First-principles data

Task: estimate the r²SCAN result for orthorhombic KPd5Sb3 in Cmcm, No. 63.
Answer: shear modulus 27 GPa and Young's modulus 74 GPa

Task: estimate the r²SCAN result for cubic Ta3Hg2N in P4132, No. 213.
Answer: shear modulus 100 GPa and Young's modulus 260 GPa

Task: estimate the r²SCAN result for monoclinic Lu5S2 in C2/c, No. 15.
Answer: shear modulus 27 GPa and Young's modulus 72 GPa

Task: estimate the r2SCAN+rVV10 result for monoclinic Ca3AlN3 in P21/c, No. 14.
Answer: shear modulus 54 GPa and Young's modulus 139 GPa

Q: What does r²SCAN give for monoclinic FeSbSe in P21/c, No. 14?
A: The shear modulus is 94 GPa and the Young's modulus is 222 GPa.

Task: estimate the r2SCAN+rVV10 result for tetragonal Sr4Ta3O10 in I4/mmm, No. 139.
Answer: shear modulus 78 GPa and Young's modulus 204 GPa

Task: estimate the r²SCAN result for monoclinic Ca2Pt2Ga in C2/c, No. 15.
Answer: shear modulus 37 GPa and Young's modulus 97 GPa

Q: What does r2SCAN+rVV10 give for monoclinic CdC5N4H5Cl3 in P21/c, No. 14?
A: The shear modulus is 8 GPa and the Young's modulus is 21 GPa.

Task: estimate the r2SCAN+rVV10 result for orthorhombic TlCuHf2Se5 in Cmcm, No. 63.
Answer: shear modulus 22 GPa and Young's modulus 55 GPa

Task: estimate the r2SCAN+rVV10 result for cubic Ce3Pd3Bi4 in I-43d, No. 220.
Answer: shear modulus 28 GPa and Young's modulus 75 GPa

Task: estimate the r²SCAN result for triclinic Cs12Pb11CrBr24Cl12 in P-1, No. 2.
Answer: shear modulus 8 GPa and Young's modulus 20 GPa

Q: What does r2SCAN+rVV10 give for cubic lithium hexafluoroantimonate (LiSbF6) in Fm-3m, No. 225?
A: The shear modulus is 21 GPa and the Young's modulus is 54 GPa.

Task: estimate the r2SCAN+rVV10 result for orthorhombic Nb2H in C222, No. 21.
Answer: shear modulus 39 GPa and Young's modulus 110 GPa

Q: What does r²SCAN give for hexagonal CeNi4Zn in P-6m2, No. 187?
A: The shear modulus is 62 GPa and the Young's modulus is 162 GPa.

Q: What does r²SCAN give for cubic HfNb2Re in Fm-3m, No. 225?
A: The shear modulus is 66 GPa and the Young's modulus is 178 GPa.

Task: estimate the r2SCAN+rVV10 result for rhombohedral Tl2MgSe2 in R-3m, No. 166.
Answer: shear modulus 15 GPa and Young's modulus 37 GPa

Task: estimate the r²SCAN result for orthorhombic Bi2GeO5 in Cmc21, No. 36.
Answer: shear modulus 45 GPa and Young's modulus 110 GPa

Q: What does r²SCAN give for orthorhombic magnesium orthosilicate (Mg2SiO4) in Cmc21, No. 36?
A: The shear modulus is 103 GPa and the Young's modulus is 261 GPa.
When Mg2SiO4 (orthorhombic, Pnma) is measured, the Young's modulus is 201 GPa (polycrystal, 293 K, isotropic average from single-crystal data). When Mg2SiO4 (α (olivine), Pnma) is measured, the shear modulus is 81 GPa (300 K).

Task: estimate the r2SCAN+rVV10 result for tetragonal CaZrBi in I4/mmm, No. 139.
Answer: shear modulus 33 GPa and Young's modulus 82 GPa

Task: estimate the r²SCAN result for Bi7Ga16WS32 in I4.
Answer: shear modulus 21 GPa and Young's modulus 49 GPa

Task: estimate the r²SCAN result for rhombohedral TlSbO3 in R-3, No. 148.
Answer: shear modulus 20 GPa and Young's modulus 50 GPa

Q: What does r²SCAN give for triclinic Mg8Ga4TiO16 in P-1, No. 2?
A: The shear modulus is 100 GPa and the Young's modulus is 246 GPa.

Q: What does r²SCAN give for Mg15PtHf8O32 in P1?
A: The shear modulus is 63 GPa and the Young's modulus is 165 GPa.

Task: estimate the r²SCAN result for Th2Co2Tl in Cmmm.
Answer: shear modulus 31 GPa and Young's modulus 84 GPa

Task: estimate the r²SCAN result for tetragonal Rb3Hg2Cl7 in I4/mmm, No. 139.
Answer: shear modulus 8 GPa and Young's modulus 22 GPa

Task: estimate the r²SCAN result for hexagonal LaIr in P63/mmc, No. 194.
Answer: shear modulus 31 GPa and Young's modulus 84 GPa

Task: estimate the r2SCAN+rVV10 result for chalcopyrite CdSnSb2.
Answer: shear modulus 20 GPa and Young's modulus 52 GPa

Task: estimate the r²SCAN result for orthorhombic La2InSi2 in Pbam, No. 55.
Answer: shear modulus 39 GPa and Young's modulus 98 GPa

Q: What does r²SCAN give for orthorhombic Ba3PdAs2 in Pnma, No. 62?
A: The shear modulus is 19 GPa and the Young's modulus is 48 GPa.

Q: What does r²SCAN give for tetragonal Sc2AgGe2 in P4/mbm, No. 127?
A: The shear modulus is 58 GPa and the Young's modulus is 146 GPa.

Q: What does r²SCAN give for CuAs in P63/mmc?
A: The shear modulus is 30 GPa and the Young's modulus is 82 GPa.

Q: What does r2SCAN+rVV10 give for monoclinic Sc5GeTe5 in C2/m, No. 12?
A: The shear modulus is 40 GPa and the Young's modulus is 99 GPa.